Task: estimate the DFT (PBE) result for Nb_W in tetragonal WSi2 in I4/mmm (1/9 substitution).
Answer: average DOS within approximately ±0.4 eV of the Fermi level 0.172 states/eV per atom

Q: What does DFT (LDA) give for ZrNbN2 in P-6m2?
A: The average DOS within approximately ±0.4 eV of the Fermi level is 0.380 states/eV per atom.

Q: What does HSEsol give for the (11-20) surface of Pb2STe in R-3m (6.7 Å film)?
A: The ionization energy is 4.67 eV.

Q: What does EAM (force field) give for FePd in R-3m?
A: The stiffness matrix element C44 is 46.02 GPa, the polycrystalline Poisson's ratio ν (Hill average) is 0.361, the longitudinal sound velocity v_l (polycrystalline) is 4.888 km/s, the transverse wave speed c_T in a polycrystalline solid is 2.282 km/s and the Θ_D (elastic) is 323.1 K.

Q: What does DFT (r2SCAN) give for V_Zr⁰ in cubic Zr3N4 in I-43d (28-site supercell)?
A: The total magnetic moment per cell is 4 μ_B and the largest on-site spin moment is 0.410 μ_B.

Task: estimate the DFT (PBE) result for tetragonal LiZnPS4 (100) in I-4 (thickness t = 5.7 Å) (remark: doubtful: it includes the strain energy of another functional's geometry).
Answer: surface energy γ 0.31 J/m²

Q: What does DFT (r2SCAN) give for orthorhombic TiNbO4 (010) in Cmmm (thickness t = 13.5 Å)?
A: The computed energy band gap is 0.00 eV.

Q: What does hybrid DFT (HSE06) give for trigonal WMoP2Cl2 in P3m1 (at a (0001) biaxial strain of +2.25%)?
A: The computed maximum gap around the Fermi energy is 0.971 eV and the computed electronic gap between occupied and empty levels is 0.971 eV.

Q: What does DFT (PBE) give for trigonal Cr2CN (0001) in P-3m1 (thickness t = 8.1 Å)?
A: The net magnetization is 0.00 Bohr magnetons per atom.

Q: What does DFT (PBE) give for P_Ge (site 1 of 2) in 4H-Ge in P63/mmc (doped with 12.5% phosphorus)?
A: The cell length a is 4.121 Å, the c is 12.87 Å, the average distance from the impurity site to the 4 nearest atoms is 2.432 Å and the relative change in volume per atom is -1.277 %.

Q: What does HSE06@PBE give for rhombohedral GaAlN2 in R-3m?
A: The computed energy band gap is 3.63 eV.

Q: What does DFT (PBEsol) give for V_Ga⁰ (next to 1 Ga and 3 Se) in a sheet of Ga2TeSe (36-atom simulation cell, with respect to the elemental phases) (remark: doubtful)?
A: The energy of formation is 1.93 eV.

Q: What does GFN1-xTB (tight binding) give for cubic MgZnGa4O8 in F-43m?
A: The incompressibility is 96 GPa.

Q: What does DFT (PBE) give for B_Si (next to 3 Si and 1 Sn) in trigonal Si3Ge2Sn in P3m1 (1/12 substitution)?
A: The average DOS within approximately ±0.4 eV of the Fermi level is 0.094 states/eV per atom.

Q: What does DFT (r2SCAN) give for Mg_Al⁰ (site 2 of 2) in orthorhombic MgAl3B8 in Pmmm (48-atom simulation cell, with respect to the elemental phases)?
A: The energy of formation is -0.70 eV.

When Al2O3 (amorphous) is measured, the electron affinity is 3 eV.
Q: What does DFT (r2SCAN) give for rhombohedral Al2O3 (11-20) in R-3 (thickness t = 9.6 Å)?
A: The EA is 3.14 eV.

Measurements on MgO (Fm-3m) find a mean surface energy of 1 J/m² (298 K).
Q: What does DFT (LDA) give for MgO (110) (thickness t = 9.0 Å) (remark: doubtful: it includes the strain energy of another functional's geometry)?
A: The surface energy γ is 2.46 J/m².

Task: estimate the DFT (PBE) result for cubic TaNb3 (110) in Fm-3m (thickness t = 6.9 Å) (remark: doubtful: it includes the strain energy of another functional's geometry).
Answer: surface energy γ 2.13 J/m²

Task: estimate the LAK result for orthorhombic MgSiN2 (010) (thickness t = 16.2 Å) (remark: doubtful: it includes the strain energy of another functional's geometry).
Answer: surface energy γ 2.09 J/m²

Task: estimate the HSE06@PBE result for orthorhombic SiGe (001) in Pmma (slab thickness 11.2 Å, H-passivated).
Answer: EA 3.38 eV

Q: What does PBE+D3(BJ) give for an atomically thin sheet of tetradymite-type Bi2Se2Te (3 monolayers)?
A: The EA is 4.81 eV.

Q: What does MACE-MPA-0 (machine-learned potential) give for monoclinic HfTiO4 (001) in C2/m (thickness t = 21.6 Å)?
A: The surface energy γ is 1.59 J/m².

Q: What does HSE06@PBE give for the (010) surface of orthorhombic ZnSiN2 in Pna21 (15.8 Å film)?
A: The EA is 3.17 eV.

Task: estimate the DFT (LDA) result for the (0001) surface of hcp Sc in P63/mmc (10.2 Å film).
Answer: surface energy γ 1.45 J/m²